HSE06 predicts that Al2PAs (space group Pmn21) has a calculated E_g (direct) of 2.349 eV.
r²SCAN predicts that the (11-20) surface plane of trigonal GaO3Si (space group P-31m) (9.4 Å film) has an ionization potential (IP) of 7.70 eV.
r2SCAN+D3(BJ) predicts that a V_S^× center in tetragonal CaO4S (space group I41/a) (24-atom cell, from the pure elements) has a formation enthalpy of 10.03 eV.
r²SCAN predicts that monoclinic AlGaInP3 (space group Cm) has an average volume per atom of 22.3 Å3/atom.
r2SCAN+SOC gives a Ti_V center (site 3 of 3) in trigonal C2HfIn2V3 (space group P3m1) (1 in 12) a substitution energy E_sub of -0.85 eV.
r2SCAN+rVV10 predicts that Pb substituting for Sc in zircon-type ScVO4 (space group I41/amd) (12.5% Pb) has a net spin magnetic moment per cell of 1 Bohr magnetons and a largest atomic spin magnetic moment of 0.224 Bohr magnetons.
PET-OMat-S (machine-learned potential) gives a V_Mn^× center in orthorhombic AgMnSe4Sn (space group Imma) (28-atom cell, from the pure elements) a formation enthalpy of 2.33 eV.
r²SCAN gives rhombohedral ordered W0.5Mo0.5 (space group R3) a DOS within ~0.4 eV of E_F of 0.485 states/eV per atom.
GGA-PBEsol predicts that a neutral O interstitial in IrAg2CuAl4 (space group P3m1) (32-atom cell, from the pure elements) has a formation enthalpy of -2.14 eV.
PET-OMat-S (machine-learned potential) gives a Co_Ni center in rhombohedral NiRu5 (space group R32) (1 in 4) a substitution energy E_sub of -0.02 eV.
r²SCAN gives SrY2O4 (space group I41/amd) a cell length a of 6.915 Å and a unit-cell parameter c of 9.779 Å.
LDA predicts that tetragonal GeNiSn2Sr (space group I4mm) has a DOS within ~0.4 eV of E_F of 0.331 states/eV per atom.
GGA-PBEsol gives orthorhombic Cd3S2Te (space group Imm2) an average volume per atom of 27.5 Å3/atom.
BEEF-vdW gives Au substituting for Pt (11-fold site) in LaPt6Ge3Si (space group P-6m2) (1 in 18) a DOS within ~0.4 eV of E_F of 0.449 states/eV per atom.
AM05 gives cubic FeIrTa6 (space group Pm-3) (remark: doubtful: it includes the strain energy of another functional's geometry) a formation energy from the elements of -0.27 eV atom⁻¹.
GGA-PBEsol gives monoclinic GeLaRh (space group C2/m) an average volume per atom of 21.4 Å3/atom.